Calculated properties

r²SCAN run on InGaZnO4 quenched into the amorphous state at 3 K ps⁻¹, O atom (bonded to 1 In, 2 Ga and 1 Zn; 3.49 Å from the defect) at interstitial H (charge -1; as a hydroxyl; nearest metals Zn at 2.2 Å, In at 2.6 Å, Ga at 2.6 Å, In at 2.7 Å and In at 2.8 Å) (remark: not checked against measurements; a learned potential made the glass; metals trap two of the electrons, and in HSE06 such forms are almost never as stable as charge +1; includes a lasting rearrangement of the glass; without the cell's charged background, about 0.2 eV higher per unit of positive charge; with the core hole its sign may differ) finished: initial-state O 1s core-level shift (CLS) from the mean O binding energy in the defect-free film = 0.11 eV, initial-state contribution to the O 1s binding energy shift, referenced to the same atom with no defect present = 0.03 eV